Calculated properties

Calculations on the (010) surface of Fe3CoPdNi in Amm2 (3.6 Å film) with AM05 yield a density of states within about 0.2 eV of the Fermi level of 1.114 states/eV per atom, a spin polarisation near the Fermi level of -65.83 % and a largest spin moment on one atom of 2.986 μB.
With DFT (PBE), we obtain for GeSi3C3Sn in Pmm2 a lattice constant a of 3.143 Å, a lattice constant b of 7.385 Å and a lattice constant c of 4.778 Å.
Calculations on a ScInAlN3(11-20) slab in P3m1 (6.3 Å slab) with PW91 yield a calculated band gap of 0.17 eV.
Calculations on an InGaAlSb3(11-20) slab in P3m1 (9.0 Å slab) with DFT (PBE) yield a surface energy of 0.41 J/m2.
Calculations on neutral V_Cl in Sr3AsCl3 in Pm-3m (simulation box of 28 atoms) with hybrid DFT (HSE06) yield a calculated widest gap near the Fermi level of 1.000 eV, a calculated gap between filled and empty levels of 0.905 eV, a net spin moment of the cell of 1 μB and a largest spin moment on one atom of 0.024 μB.
With PET-MAD-S 1.6+D3(BJ) (machine-learned potential), we obtain for WSSe in Imm2 a volume of 19.4 Å³/atom.
Calculations on a D019 Ti3Sn(0001) slab in P63/mmc (9.4 Å slab) with DFT (PBEsol) yield a density of states within about 0.2 eV of the Fermi level of 1.480 states/eV per atom.
Calculations on Na4MoWO8 in F-43m with DFT (r2SCAN) yield a calculated band gap of 4.96 eV.
With PET-OMAD-S (machine-learned potential), we obtain for ordered LaAu3Sn0.5Si0.5Al in C2/m a bulk modulus of 103 GPa.
With PET-MAD-S 1.6 (machine-learned potential), we obtain for a neutral In vacancy in orthorhombic InS in Pnnm (32-atom cell, In-rich) (remark: doubtful: it relaxed to a cell whose proportions differ from the given one's by over 8%) a formation energy of 3.27 eV.
With PBE+D3, we obtain for neutral V_Se (site 2 of 3) in ordered ZnS0.5Se0.5 in P3m1 (supercell size: 36 atoms, reference: pure elements) (remark: doubtful: it includes the strain energy of another functional's geometry) a formation energy of 3.13 eV.
Calculations on neutral H_i in CrB-type NiB (supercell of 24 atoms, under boron-rich conditions) with DFT (PBE) yield a formation energy of 1.49 eV.
Calculations on neutral V_Si (site 4 of 5) in ordered Si2.5Ge1.5C in Cm (supercell size: 30 atoms, reference: pure elements) with DFT (r2SCAN) (remark: doubtful: a label or description may not fit the structure that was computed) yield a formation energy of 2.21 eV.
Calculations on neutral Al_In in ordered YAl0.5In0.5N2 in R3m (simulation box of 32 atoms) with HSE06@PBE yield a calculated widest gap near the Fermi level of 2.087 eV and a calculated gap between filled and empty levels of 2.087 eV.
With PET-MAD-S 1.6 (machine-learned potential), we obtain for neutral V_Nb in ordered Ta0.5Nb0.5C in P-6m2 (supercell size: 32 atoms, reference: pure elements) a formation energy of 5.02 eV.
Calculations on Cl substituting for Se in In2SeS in R3m (1 in 7) with PBE+D3(BJ) (remark: doubtful) yield a substitution energy of 0.20 eV.